First-principles data

* KInCu2O4 (Amm2): DFT-PBEsol energy of formation -0.9 eV/atom
* O6PbRu2Sn (P4/mmm): DFT (r2SCAN) spin polarisation near the Fermi level -31.13 %
* 1T-HfS2 (P-3m1), -3% biaxial strain in the (0001) plane: PBE+D3(BJ) volume 20 Å³/atom
* CuHfTiBi3 (Pmm2), +2.25% shear strain between [001] and [100]: DFT-PBEsol density of states within about 0.2 eV of the Fermi level 0.706 states/eV per atom, energy relative to the unstrained cell 1.075 meV/atom, shear stress 0.701 GPa
* Ba3I4O2Sr (Cm), -2.4% uniaxial strain parallel to [010]: DFT-PBE energy relative to the unstrained cell 2.755 meV/atom, uniaxial stress, positive in tension -0.977 GPa
* Al12NbTaW2 (Pmmm): DFT (r2SCAN) volume 15 Å³/atom
* Al3As5Ga3P (P3m1): PET-OMat-S (machine-learned potential) lowest optical phonon at the zone centre (negative if imaginary) 40.50 cm⁻¹
* TiSn2PtSe8 (C2/m): DFT-PBEsol computed band gap 0.0 eV